We ran r²SCAN+rVV10 on rhombohedral La8SnBi3Te4 (space group R-3m) and found that its imaginary part of the interband dielectric function at 0.5 eV is 1.2, its imaginary part of the interband dielectric function at 0.75 eV is 0.57, its imaginary part of the interband dielectric function at 1 eV is 0.72, its imaginary part of the interband dielectric function at 1.25 eV is 3.5, its imaginary part of the interband dielectric function at 1.5 eV is 5.9 and its imaginary part of the interband dielectric function at 2 eV is 7.7.